First-principles data

GGA-PBEsol predicts that the (100) surface of Cu3Ge in I4/mmm (7.3 Å film) has a vacuum work function of 4.61 eV. Measurements on Cu3Ge (ε1 (orthorhombic), Pmmn) find a work function of 4.47 eV (film, epitaxial on c-plane sapphire, twinned, average over surface, KPFM).